[DFT-r2SCAN] zincite (ZnO), As_O defect, in the q = -1 charge state: shortest As–Zn distance around As (×3) = 2.27 Å, As–Zn bond-stretching force constant (3 nearest Zn neighbours) = 9.5 eV/Å², 4th shortest As–Zn interatomic distance = 2.29 Å, bond-stretching force constant k between As and its 4th closest Zn atom = 8.8 eV/Å²